First-principles data

Crystal & Case & Theory & Remark & Result \\
\hline
one nickel atom on an unsupported, defect-free monolayer of 1T-PtSe$_2$ & where it lands & r²SCAN+rVV10 & this method missed its lab check & perpendicular distance from the mid-plane of the sheet 1.30 Å \\
one Sn atom on free-standing graphene with a trivacancy & where it lands & r²SCAN+rVV10 & this method missed its lab check & perpendicular distance from the mid-plane of the sheet 1.28 Å \\
one Ru atom on free-standing pristine monolayer InSe & where it lands & r²SCAN+rVV10 & this method missed its lab check & perpendicular distance from the mid-plane of the sheet 4.09 Å \\
one antimony atom on a suspended hexagonal BN single layer containing a double vacancy & at the transition state for passing through & r²SCAN+rVV10 & - & perpendicular distance from the mid-plane of the sheet 0.00 Å; net atomic charge of Sb from Bader analysis 1.12 e; Hirshfeld magnetic moment of Sb 0.47 μB; total magnetic moment 1 μB; shortest Sb–N distance d$_{min}$ 2.04 Å; shortest Sb–B distance d$_{min}$ 2.12 Å \\
one lithium atom on free-standing graphene with a single carbon vacancy whose 3 rim atoms are replaced by nitrogen & at the transition state for passing through & r²SCAN+rVV10 & - & perpendicular distance from the mid-plane of the sheet 0.00 Å; net atomic charge of Li from Bader analysis 0.83 e; Hirshfeld magnetic moment of Li 0.00 μB; total magnetic moment 0 μB; shortest Li–N distance d$_{min}$ 1.62 Å; E$_{def}$ of the sheet 0.58 eV \\
isolated Nb atom on a suspended pristine 1H-MoTe$_2$ monolayer & at the transition state for passing through & r²SCAN+rVV10 & the top is a crossing of two electronic states & perpendicular distance from the mid-plane of the sheet 2.41 Å; net atomic charge of Nb from Bader analysis 0.85 e; shortest Nb–Mo distance d$_{min}$ 2.58 Å; shortest Nb–Te distance d$_{min}$ 2.58 Å; E$_{def}$ of the sheet 3.21 eV \\
one lead atom on an unsupported, defect-free monolayer of 1T-PtSe$_2$ & where it lands & r²SCAN+rVV10 & this method missed its lab check & perpendicular distance from the mid-plane of the sheet 3.33 Å \\
single Ag atom on free-standing ML 1T-HfSe$_2$ with a top-bottom Se vacancy pair at the shortest possible separation & at the transition state for passing through & r²SCAN+rVV10 & - & perpendicular distance from the mid-plane of the sheet 0.04 Å; net atomic charge of Ag from Bader analysis -0.55 e; shortest Ag–Hf distance d$_{min}$ 2.64 Å; shortest Ag–Se distance d$_{min}$ 2.75 Å; E$_{def}$ of the sheet 0.39 eV \\
single In atom on defective monolayer h-BN (free-standing, 4-atom vacancy: one B and its three first neighbours) & at the transition state for passing through & r²SCAN+rVV10 & - & perpendicular distance from the mid-plane of the sheet 0.14 Å; net atomic charge of In from Bader analysis 0.44 e; Hirshfeld magnetic moment of In 0.26 μB; total magnetic moment 1 μB; shortest In–B distance d$_{min}$ 2.40 Å; E$_{def}$ of the sheet 3.84 eV \\
one Ir atom on free-standing pristine monolayer 1H-NbS2 & at its deepest site & rev-vdW-DF2 & counted from atoms that the guest has pushed & perpendicular distance from the mid-plane of the sheet 1.71 Å \\
one Ni atom on free-standing pristine monolayer 1H-TaS2 & where it lands & rev-vdW-DF2 & the same calculation in r2SCAN+rVV10 missed its lab check & perpendicular distance from the mid-plane of the sheet 1.76 Å \\
one Bi atom on free-standing monolayer 1H-MoS2 with Re in place of one Mo & where it lands & r²SCAN+rVV10 & this method missed its lab check & perpendicular distance from the mid-plane of the sheet 4.48 Å \\
one molybdenum atom on an unsupported, defect-free monolayer of 1T-SnS$_2$ & at its deepest site & r²SCAN+rVV10 & - & perpendicular distance from the mid-plane of the sheet 0.09 Å; net atomic charge of Mo from Bader analysis 1.44 e; Hirshfeld magnetic moment of Mo 1.73 μB; total magnetic moment 2 μB; shortest Mo–S distance d$_{min}$ 2.40 Å; shortest Mo–Sn distance d$_{min}$ 3.11 Å \\
one tin atom on an unsupported, defect-free monolayer of 1T-PtSe$_2$ & where it lands & r²SCAN+rVV10 & this method missed its lab check & perpendicular distance from the mid-plane of the sheet 3.23 Å \\
Al single atom on defective free-standing 1H-TaS$_2$ monolayer with one missing Ta atom & where it lands & rev-vdW-DF2 & the same calculation in r2SCAN+rVV10 missed its lab check & perpendicular distance from the mid-plane of the sheet 0.79 Å \\
one Pd adatom on free-standing graphene with an isolated C vacancy at a biaxial tensile strain of 4% & where it lands & r²SCAN+rVV10 & this method missed its lab check & perpendicular distance from the mid-plane of the sheet 1.01 Å \\
one Na atom on a free-standing 1H-WS$_2$ sheet missing one complete WS_6 trigonal prism & at its deepest site & r²SCAN+rVV10 & - & perpendicular distance from the mid-plane of the sheet 1.51 Å; net atomic charge of Na from Bader analysis 0.85 e; Hirshfeld magnetic moment of Na 0.06 μB; total magnetic moment 5 μB; shortest Na–W distance d$_{min}$ 3.45 Å \\
one Na atom on free-standing monolayer 1T-HfS2 with two S vacancies, one in each face and as close as they can be & where it lands & r²SCAN+rVV10 & this method missed its lab check & perpendicular distance from the mid-plane of the sheet 2.93 Å \\
one V atom on free-standing graphene with a Stone-Wales defect & where it lands & r²SCAN+rVV10 & this method missed its lab check & perpendicular distance from the mid-plane of the sheet 1.67 Å \\
one Ni atom on free-standing pristine monolayer WSe$_2$ in the 1H phase, under 2% biaxial tension & where it lands & r²SCAN+rVV10 & this method missed its lab check & perpendicular distance from the mid-plane of the sheet 0.86 Å \\
single Zr atom on free-standing ML 1T-HfS$_2$ with a top-bottom S vacancy pair at the shortest possible separation & at the transition state for passing through & r²SCAN+rVV10 & - & perpendicular distance from the mid-plane of the sheet 0.58 Å; net atomic charge of Zr from Bader analysis 1.61 e; shortest Zr–S distance d$_{min}$ 2.44 Å; shortest Zr–Hf distance d$_{min}$ 3.01 Å; E$_{def}$ of the sheet 3.32 eV \\
one rhodium atom on an unsupported, defect-free monolayer of 1T-TiS$_2$ & at the transition state for passing through & r²SCAN+rVV10 & - & perpendicular distance from the mid-plane of the sheet 0.26 Å; net atomic charge of Rh from Bader analysis 0.02 e; Hirshfeld magnetic moment of Rh 0.32 μB; total magnetic moment 0.99 μB; shortest Rh–S distance d$_{min}$ 2.31 Å; shortest Rh–Ti distance d$_{min}$ 2.38 Å \\
one Ru atom on free-standing monolayer 1H-MoS2 with two neighbouring empty S columns & where it lands & r²SCAN+rVV10 & this method missed its lab check & perpendicular distance from the mid-plane of the sheet 1.75 Å \\
isolated Y atom on substrate-free 1H-MoS$_2$ single layer with two side-by-side through-thickness S divacancies & where it lands & r²SCAN+rVV10 & this method missed its lab check & perpendicular distance from the mid-plane of the sheet 2.39 Å \\